Simulation summary

rev-vdW-DF2//r²SCAN+rVV10 run on H/Si(001)-(2×1) with ε∥ = −1.5%, neutral S atom on Si's site, 2.29 nm² cell (remark: r2SCAN+rVV10 missed its lab check; includes a rearrangement of the surface) finished: E(top layer) − E(layer 9) = -0.48 eV, energy change on moving the atom from the ninth to the third layer, beneath a dimer row = -0.40 eV
LAK on r²SCAN geometries run on cubic In₂O₃ (space group Ia-3) in which I replaces 1.04% of the O atoms (4.8×10²⁰ cm⁻³), periodic array of neutral dopants, at the undoped r2SCAN lattice, no spin-orbit coupling (remark: not checked against measurements) finished: EF relative to the CB edge = 0.809 eV
rev-vdW-DF2 run on the reaction H2O* → OH* + H* on Rh(111) precovered with 3.0 CH2CHCH2 per nm², 1.01 nm² cell (remark: this method missed its lab check on clean surfaces' barriers) finished: reaction barrier measured from the adsorbed reactant = 0.71 eV, activation energy of the reverse reaction from the separately adsorbed products = 0.82 eV, transition-state energy relative to the gas-phase reactant = 0.37 eV
r²SCAN with HSE06 band edges run on zinc blende ZnS, Niᵢ, with the pure elements as reservoirs (remark: a lower state may be missing; not checked against measurements) finished: energy of defect formation with the Fermi level at the gap centre = 2.15 eV, stable charge state q at midgap EF = 0.00 e
rev-vdW-DF2 run on RuO₃(OH)/RuAl(110) with mixed Al/Ru termination finished: shortest Ru(adsorbate)–Ru(surface) bond length = 2.46 Å, shortest Ru-Al distance (adsorbate Ru, surface Al) = 2.91 Å, shortest O-Al distance (adsorbate O, surface Al) = 1.88 Å, shortest O-Ru distance (adsorbate O, surface Ru) = 2.19 Å, maximum Ru–O bond distance in the adsorbate = 2.30 Å, O-H bond length of the adsorbed species = 0.98 Å
optB88-vdW//rev-vdW-DF2 run on adsorbed NbI₅ on Si-terminated NbSi₂(10-12) carrying 5.2 pre-adsorbed I per nm², 1.53 nm² cell (remark: the same calculation in rev-vdW-DF2 missed its lab check on clean surfaces; it may split as it lands; an adsorbed state may be short-lived; it binds differently on the clean surface) finished: E_ads − E_ads(clean surface), positive if weaker = 2.04 eV
DFT (r2SCAN) run on amorphous InGaO_x (In/Ga = 1/2), In atom (neighbours O at 2.10, 2.14, 2.16, 2.43 and 2.44 Å; nearest metal Ga at 2.90 Å; 3.36 Å from the defect) with the most spin in its sphere at an O vacancy holding one H (charge 0; as H on metal; the missing O was bonded to 1 In and 2 Ga; nearest metals Ga at 1.7 Å, Ga at 1.9 Å, Ga at 3.0 Å, Ga at 3.2 Å and In at 3.3 Å) (remark: a learned potential made the glass; it may ionize in a larger cell; this form is never the stable one in HSE06) finished: s-projected atomic spin population (PAW sphere) = 0.086 electrons, spin-up minus spin-down p occupancy of the atom's PAW sphere = 0.043 electrons, d-orbital spin population in the atom's PAW sphere = 0.011 electrons
G0W0@ωB97X-D3(BJ)//ωB97X-D3(BJ) run on gaseous InHI, name: hydridoiodoindium (remark: not checked against measurements) finished: binding energy of the occupied level numbered 7 from the HOMO, degenerate sets counted once = 14.1 eV, binding energy of the occupied level numbered 8 from the HOMO, degenerate sets counted once = 20.6 eV, binding energy of the occupied level numbered 9 from the HOMO, degenerate sets counted once = 25.2 eV